compound & system & method & remark & a$_{iso}$(¹¹⁵In) [MHz] & ¹¹⁵In hyperfine coupling tensor principal component (smallest in magnitude) [MHz] & second-strongest principal hyperfine coupling to the indium-115 nucleus [MHz] & ¹¹⁵In HFCC (largest-magnitude principal component) [MHz] \\
\hline
a-In-Ga-O (cation ratio In:Ga = 2:1) & In atom (neighbours O at 2.12, 2.16, 2.20, 2.23 and 2.25 Å; nearest metal Ga at 3.04 Å; 2.1 Å from the defect) with the most spin in its sphere at an O vacancy (charge +1; the missing O was bonded to 1 In and 2 Ga; nearest metals Ga at 2.0 Å, In at 2.1 Å, Ga at 2.6 Å, Ga at 2.9 Å and In at 3.6 Å) & LAK on r²SCAN geometries & not checked against measurements; a learned potential made the glass; the structure isn't a minimum in HSE06; it may ionize in a larger cell; the isotropic part lacks core polarization; this form is never the stable one in HSE06 & 2281 & 2224 & 2227 & 2391 \\
amorphous InGaZnO_x (In/Ga/Zn molar ratio 3/2/1) & In atom (neighbours O at 2.11, 2.14, 2.15, 2.16 and 2.18 Å; nearest metal Zn at 3.08 Å; 2.1 Å from the defect) at an O vacancy (charge +1; the missing O was bonded to 2 In and 1 Ga; nearest metals In at 1.8 Å, In at 2.1 Å, Ga at 2.3 Å, In at 3.0 Å and Ga at 3.4 Å) & HSE06 on r²SCAN geometries & not checked against measurements; a learned potential made the glass; it may ionize in a larger cell; this method's Ga and In couplings were 30 to 70% too small in two measured radicals; the isotropic part lacks core polarization; this form is never the stable one in HSE06 & 245 & 228 & 231 & 276 \\
underdense amorphous InGaZnO$_{4}$ of density 4.75 g/cm³ & In atom (neighbours O at 1.99, 2.06, 2.14, 2.14 and 2.51 Å; nearest metal In at 3.13 Å; 2.62 Å from the defect) at interstitial H (charge 0; as H on metal; nearest metals Zn at 1.7 Å, In at 2.6 Å, In at 2.8 Å, In at 3.0 Å and Ga at 3.2 Å) & r²SCAN & a learned potential made the glass; the structure isn't a minimum in HSE06; this method's Ga and In couplings were 30 to 70% too small in two measured radicals; the isotropic part lacks core polarization; this form is never the stable one in HSE06 & -99.0 & -97.0 & -99.0 & -102 \\
a-In-Zn-O (cation ratio In:Zn = 2:1) & In atom (neighbours O at 2.07, 2.10 and 2.14 Å; nearest metal Zn at 2.90 Å; 1.77 Å from the defect) with the most spin in its sphere at an O vacancy (charge +1; the missing O was bonded to 2 In and 2 Zn; nearest metals In at 1.8 Å, Zn at 2.3 Å, Zn at 2.6 Å, In at 2.6 Å and Zn at 3.3 Å) & HSE06 on r²SCAN geometries & not checked against measurements; a learned potential made the glass; it may ionize in a larger cell; this method's Ga and In couplings were 30 to 70% too small in two measured radicals; the isotropic part lacks core polarization; this form is never the stable one in HSE06 & 4516 & 4425 & 4427 & 4697 \\